Calculated properties

When InAl<sub>4</sub>As<sub>3</sub>Sb<sub>2</sub> in Imm2, No. 44 is calculated with PET-OMAD-S (machine-learned potential), the Debye temperature from elastic wave velocities is 287.7 K.